Calculated properties

Crystal  Space group  Case  Method  Defect formation energy [eV]
Pt3Ag3Te8  R-3m  neutral Te antisite on the Ag site (Te(Ag)) (6-fold site), 28-atom supercell, elemental reference states  SevenNet-0 (machine-learned potential)  0.04
Ga6P2As3Sb  Pmm2  neutral interstitial P (P(i)), 24-atom supercell, elemental reference states  DFT (PBEsol)  2.52